Simulation summary

Q: What does DFT-r2SCAN give for type-II clathrate RbNa2Ge17?
A: The mean Bader charge (Rb) is 0.81 e, the mean Bader charge (Na) is 0.83 e and the mean Bader charge (Ge) is -0.15 e.

Task: estimate the r2SCAN+rVV10 result for Fr2LiAmI6 (Fm-3m).
Answer: mean Bader charge (Fr) 0.85 e, mean Bader charge (Li) 0.91 e, mean Bader charge (Am) 1.70 e and mean Bader charge (I) -0.72 e